First-principles data

At the r2SCAN+rVV10 on rescaled r2SCAN geometries level, vacancy-trapped iodine in Ir (Fm-3m) (equilibrium vacancies, 1 bar HI + 1 bar H2, compound formation excluded) (remark: not checked against measurements) shows a log₁₀ solubility of I (I/host atomic ratio) at 100 °C of -68.7, a log₁₀ solubility of I (I/host atomic ratio) at 400 °C of -40.2 and a log₁₀ solubility of I (I/host atomic ratio) at 800 °C of -26.9.
According to r2SCAN+rVV10 on rescaled r2SCAN geometries, I_{i} in ScAl3 (Pm-3m) (I on the Al site with the host atom pushed off it, p(HI) = p(H2) = 1 bar, assuming no compound formation) (remark: not checked against measurements; the small cell strains the interstitial, raising its energy) has a log₁₀ solubility of I (I/host atomic ratio) at 100 °C of -78.6, a log₁₀ solubility of I (I/host atomic ratio) at 400 °C of -45.7 and a log₁₀ solubility of I (I/host atomic ratio) at 800 °C of -30.4.
According to r2SCAN+rVV10 on rescaled r2SCAN geometries, vacancy-trapped iodine in Cu (Fm-3m) (equilibrium vacancies, 1 bar HI + 1 bar H2, compound formation excluded) (remark: not checked against measurements) has a log₁₀ solubility of I (I/host atomic ratio) at 100 °C of -44.7, a log₁₀ solubility of I (I/host atomic ratio) at 400 °C of -27.1 and a log₁₀ solubility of I (I/host atomic ratio) at 800 °C of -18.8.